Computed values

According to SG4, Cs2MgFeH6 (P-3m1) has a G_VRH of 12.76 GPa, a Hill Young's modulus EH of 31.84 GPa, an elastic stiffness c11 of 34.24 GPa, an elastic stiffness c12 of 14.09 GPa, an elastic stiffness c13 of -0.70 GPa and an elastic stiffness c33 of 108.7 GPa.

According to DFT-HSE06, ScIn₄GaN₆ (Cm, no. 8) has a calculated width of the largest electronic gap close to EF of 1.594 eV and a calculated occupied-unoccupied gap of 1.594 eV.

According to DFT (LDA), the (11-20) surface of Co3Zn (P-6m2) (7.5 Å film) (remark: doubtful) has a spin polarization ratio near the Fermi energy of -63.47 %.

At the SCAN+rVV10 level, a (010)-oriented surface of ScIn₂N₃ (Immm, no. 71) (film thickness 11.6 Å) shows an ionization energy of 4.32 eV.

At the DFT-HSE06 level, MoAl₅ (P6₃22, no. 182) shows a density of states within about 0.4 eV of the Fermi energy of 0.143 states/eV per atom.

At the r²SCAN+SOC level, a (112̄0)-oriented surface of SrPd₂In (R3̄m, no. 166) (film thickness 11.5 Å) shows a specific surface energy of 0.97 J/m^2.

According to DFT-HSE06, Mg3ZnMo4O16 (C2) has an enthalpy of formation of -2.20 eV per atom.

According to DFT-HSE06, the Vac_Ba⁰ defect in BaMg₅Ga₂ (Immm, no. 71) (32-site supercell, all Δμ = 0 relative to the elemental phases) (remark: doubtful: it includes the strain energy of another functional's geometry) has a formation energy of 3.13 eV.

According to PET-OMat-S (machine-learned potential), neutral antisite vanadium on the Pd sublattice (site 4 of 5) in VPd₁₄Al (P4/mmm, no. 123) (32-site supercell, all Δμ = 0 relative to the elemental phases) has a formation energy of -0.71 eV.

According to HSE12s, a (101) film of Hf3Ru2Pd (about 12 Å thick ({310} on the underlying cubic axes), with Co for the outermost Ru) (remark: doubtful) has an electron work function of 3.96 eV.

According to r²SCAN+SOC, α-zirconium monosilicide (Pnma, no. 62) has a density of states within about 0.2 eV of the Fermi energy of 0.239 states/eV per atom.

According to optB88-vdW, the Y_Sn⁰ defect in La₂YSn (P4/mmm, no. 123) (32-site supercell, all Δμ = 0 relative to the elemental phases) (remark: doubtful: it includes the strain energy of another functional's geometry) has a formation energy of 2.44 eV.

At the DFT-HSE06 level, Li₂NbO₃ (C2/m, no. 12) shows an average volume per atom of 9.5 Å³/atom.

At the r²SCAN+SOC level, Fe5Co2Pd2Ni (P4/mmm) shows a density of states within about 0.4 eV of the Fermi energy of 0.662 states/eV per atom, a largest single-site spin moment (m_max) of 3.166 μ_B and a magnitude of the largest atomic orbital magnetic moment of 0.063 μ_B.

According to MS-PBEl, a (110)-oriented surface of RbBaHgBi (F4̄3m, no. 216) (film thickness 8.9 Å) (remark: doubtful: it includes the strain energy of another functional's geometry) has a specific surface energy of 0.25 J/m^2.

At the DFT-HSE06 level, the Vac_Zn⁰ defect in LaAuZnAs₂ (P3m1, no. 156) (45-atom supercell) shows a density of states within about 0.4 eV of the Fermi energy of 0.135 states/eV per atom.